Calculated properties

formula; symmetry; method; result
Mn5GaS8; No. 216; DFT-r2SCAN; "ε2 at 0.5 eV excluding the intraband (Drude) term 25; ε2 at 0.75 eV excluding the intraband (Drude) term 22; ε2 at 1 eV excluding the intraband (Drude) term 7.2; ε2 at 1.25 eV excluding the intraband (Drude) term 1.8; ε2 at 1.5 eV excluding the intraband (Drude) term 4.6; ε2 at 2 eV excluding the intraband (Drude) term 2.7"
YScSb2; No. 123; r2SCAN+rVV10; "ε2 at 3 eV excluding the intraband (Drude) term 12; ε2 at 5 eV excluding the intraband (Drude) term 8.8"
CaAu7In2Si2; No. 12; DFT-r2SCAN; "ε2 at 3 eV excluding the intraband (Drude) term 9.9; ε2 at 5 eV excluding the intraband (Drude) term 5.0"
Sr3Sn2Si2; No. 71; DFT-r2SCAN; "ε2 at 0.5 eV excluding the intraband (Drude) term 27; ε2 at 0.75 eV excluding the intraband (Drude) term 25; ε2 at 1 eV excluding the intraband (Drude) term 15; ε2 at 1.25 eV excluding the intraband (Drude) term 9.4; ε2 at 1.5 eV excluding the intraband (Drude) term 5.1; ε2 at 2 eV excluding the intraband (Drude) term 6.2"
ZrPdGa; No. 194; DFT-r2SCAN; "ε2 at 3 eV excluding the intraband (Drude) term 13; ε2 at 5 eV excluding the intraband (Drude) term 9.2"
L12 TiZn3; Pm-3m; DFT-r2SCAN; "ε2 at 0.5 eV excluding the intraband (Drude) term 53; ε2 at 0.75 eV excluding the intraband (Drude) term 59; ε2 at 1 eV excluding the intraband (Drude) term 37; ε2 at 1.25 eV excluding the intraband (Drude) term 28; ε2 at 1.5 eV excluding the intraband (Drude) term 19; ε2 at 2 eV excluding the intraband (Drude) term 11"
Ba2PdSi; No. 38; DFT-r2SCAN; "ε2 at 0.5 eV excluding the intraband (Drude) term 23; ε2 at 0.75 eV excluding the intraband (Drude) term 20; ε2 at 1 eV excluding the intraband (Drude) term 17; ε2 at 1.25 eV excluding the intraband (Drude) term 13; ε2 at 1.5 eV excluding the intraband (Drude) term 12; ε2 at 2 eV excluding the intraband (Drude) term 13"
Co9S8; Fm-3m; DFT-r2SCAN; "ε2 at 0.5 eV excluding the intraband (Drude) term 49; ε2 at 0.75 eV excluding the intraband (Drude) term 47; ε2 at 1 eV excluding the intraband (Drude) term 34; ε2 at 1.25 eV excluding the intraband (Drude) term 30; ε2 at 1.5 eV excluding the intraband (Drude) term 26; ε2 at 2 eV excluding the intraband (Drude) term 29"
Mg4IrCu2; R-3m; DFT-r2SCAN; "ε2 at 0.5 eV excluding the intraband (Drude) term 58; ε2 at 0.75 eV excluding the intraband (Drude) term 42; ε2 at 1 eV excluding the intraband (Drude) term 23; ε2 at 1.25 eV excluding the intraband (Drude) term 20; ε2 at 1.5 eV excluding the intraband (Drude) term 19; ε2 at 2 eV excluding the intraband (Drude) term 19"
LaCuAs; P63/mmc; DFT-r2SCAN; "ε2 at 3 eV excluding the intraband (Drude) term 9.2; ε2 at 5 eV excluding the intraband (Drude) term 8.9"
CoIr2; No. 164; DFT-r2SCAN; "ε2 at 3 eV excluding the intraband (Drude) term 17; ε2 at 5 eV excluding the intraband (Drude) term 6.5"
Y2MnPdC; P4/mmm; DFT-r2SCAN; "ε2 at 3 eV excluding the intraband (Drude) term 9.9; ε2 at 5 eV excluding the intraband (Drude) term 5.7"